Simulation summary

Q: What does r2SCAN give for La3Zn2Si2 (space group C2/m)?
A: The calculated electronic band gap is 0.00 eV.

Task: estimate the r2SCAN+rVV10 result for C7H11ClN2O2S (space group P-1).
Answer: energy above hull (E_hull) 233 meV atom⁻¹, cohesive energy per atom 4.42 eV/atom and density ρ 1.57 g/cm3

Q: What does r2SCAN+U give for Co2O(PO4) (space group C2/c)?
A: The elastic stiffness constant C46 is -6.7 GPa.

Task: estimate the r2SCAN result for LTT Nd2NiO4.
Answer: average nickel spin moment with its induced spin polarisation included 1.83 μ_B

Task: estimate the r2SCAN+rVV10 result for C3H5N2NaO4S (space group P2_1/c).
Answer: CBM effective mass 10.00 m_e

Q: What does r2SCAN+rVV10 give for the 121Sb Mössbauer spectrum of Rb2In2Sb3 (space group P21/c)?
A: The average Mössbauer isomer shift (IS) referenced to InSb is -0.07 mm/s.

Q: What does r2SCAN+rVV10 give for Cs2ThBrCl5 (space group I4mm)?
A: The energy above hull (E_hull) is 29 meV atom⁻¹, the cohesive energy per atom is 4.23 eV/atom, the density ρ is 4.08 g/cm3 and the formation energy per atom including spin-orbit coupling is -2.463 eV/atom.

Task: estimate the r2SCAN result for Zr4InC2Te (space group P-6m2).
Answer: ε1 at 633 nm 2.9 and absorptive part ε2 of the complex permittivity for 633 nm light 15

Task: estimate the r2SCAN+rVV10 result for Ag2Sb3Te3Se2 (space group I4/mmm).
Answer: Ag-4d N(EF) per eV per Ag atom 0.045, Sb-5s N(EF) per eV per Sb atom 0.023, Sb-5p N(EF) per eV per Sb atom 0.59, Te-5s N(EF) per eV per Te atom 0.061, Te-5p N(EF) per eV per Te atom 0.16 and Se-4p N(EF) per eV per Se atom 0.16

Task: estimate the r2SCAN result for Nb3VSn2C2 (space group P3m1).
Answer: average net Bader charge per Nb atom 1.28 e, average net Bader charge per V atom 1.22 e, average net Bader charge per Sn atom -0.65 e and average net Bader charge per C atom -1.87 e

Task: estimate the r2SCAN result for Nb5GaP2 (space group I4/mcm) (remark: metallic, and in good metals electrons carry most of the heat).
Answer: B/G 1.71, longitudinal sound velocity 6.68 km/s, transverse acoustic velocity 3.83 km/s, average speed of sound 4.26 km/s, Debye temperature θD 503 K and glass limit of κ_lat 1.3 W/m-K

Task: estimate the r2SCAN result for InTaS2 (space group P63/mmc).
Answer: magnitude of the Ta quadrupole coupling constant 805 MHz, highest NQR transition frequency for Ta 173 MHz, zz component of the S electric-field-gradient tensor in its principal axis system 0.96 ×10²¹ V/m², asymmetry parameter of the electric field gradient at S 0.00, magnitude of the S quadrupole coupling constant 1.61 MHz and highest NQR transition frequency for S 0.805 MHz